| Compound | Symmetry | Theory | Result |
|---|---|---|---|
| Li$_{8}$Th$_{3}$HfTe$_{12}$ | C2, no. 5 | DFT-r2SCAN | bulk modulus B$_{0}$ 28 GPa |
| La$_{12}$Cu$_{11}$Sb$_{16}$(120) surface | P$\bar{4}$, no. 81 | DFT-r2SCAN | surface energy per unit area 1.00 J/m^2 |
| Nb$_{8}$Fe$_{13}$Si$_{3}$ | P$\bar{3}$m1, no. 164 | DFT-r2SCAN | magnetization M 0.00 μB per atom |
| Cr$_{3}$Ir$_{2}$Au$_{2}$(001) surface | P2/m, no. 10 | RPBE | DFT-RPBE CO adsorption energy -1.08 eV |